First-principles data

Crystal; Symmetry; System; Functional; Remark; Result; experiment
trigonal B3P2Sb; P3m1, trigonal; -; sX-LDA; -; theoretical bandgap 0.50 eV; -
hexagonal ordered Hf0.5Zr0.5B2; P6/mmm, hexagonal; -; TM; -; atomic volume 9.9 Å³/atom; -
monoclinic ScBaTe3; C2/m, monoclinic; -; r²SCAN; doubtful: it relaxed to a cell whose proportions differ from the given one's by over 8%; static dielectric constant 17.1; -
orthorhombic TiZr2WN4; Pmm2, orthorhombic; -; HSE06; -; formation enthalpy -1.32 eV/atom; -
trigonal ordered In0.5Ga0.5Te; P3m1, trigonal; -1.2% biaxial strain in the (0001) plane; rVV10; -; "E(ε) − E(0) 2.026 meV atom⁻¹; average of the two in-plane principal stresses (tension taken as positive) -0.796 GPa"; -
trigonal HgMg3S2Te2; P3m1, trigonal; -; PET-OMat-S (machine-learned potential); -; bulk modulus 40 GPa; -
CdZn7O8; P3m1; -; r²SCAN; -; formation enthalpy -1.56 eV/atom; -
trigonal InAg2AlO4; P-3m1, trigonal; -; GGA-PBEsol; -; static dielectric constant 10.4; -
tetragonal GaSbSe4; P-42c, tetragonal; on the lattice of GaPSe4; HSE06+D3; -; "mean nearest-neighbour distance 2.420 Å; mean distance d_avg of the 4 nearest atoms from the Sb site 2.475 Å"; -
triclinic ordered RuAl0.75In2.25; P1, triclinic; -1.2% biaxial strain in the (001) plane; r²SCAN; -; "E(ε) − E(0) 3.317 meV atom⁻¹; average of the two in-plane principal stresses (tension taken as positive) -2.142 GPa"; -
hexagonal lead telluride; P63/mmc, hexagonal; -2.4% biaxial strain in the (11-20) plane; GGA-PBEsol; -; lowest zone-center optical phonon frequency (negative if imaginary) 44.20 1/cm; -
V2S5; P21/m; +1% biaxial strain in the (001) plane; HSE06+D3(BJ); -; atomic volume 19.3 Å³/atom; -
rhombohedral cadmium oxide; R3m, rhombohedral; -; HSE06; -; theoretical bandgap 1.05 eV; CdO (Fm-3m): optical gap = 2.5 eV
LiFeF4; I-4; -; HISS; without LO-TO splitting; top zone-centre optical mode 654 1/cm; -
La2Ni2AsP; P-6m2; -; GGA-PBEsol; -; "lowest zone-center optical phonon frequency (negative if imaginary) 72.19 1/cm; ρ_ph(300 K) in the ab plane 28.33 μΩ·cm; 300 K lattice-scattering resistivity along c 106.8 μΩ·cm; electron-phonon coupling parameter 0.208; electron mean free path at 300 K 8.231 nm"; -
Zr3RuZn2; P4/mmm; -; HSEsol; -; atomic volume 17.5 Å³/atom; -